Calculated properties

LAK gives Mg_Hf in the TiN(001)/a-HfO2/TiN(001) stack (2.4 Å from the electrode's outer plane at interface 1, at a site bonded to 1 N + 5 O, 8.6×10¹³ per cm²) (remark: one site in one model) a number of electrons the electrode gains from the defect, from Bader analysis of -0.93 and a Bader charge on Mg of 1.76 e.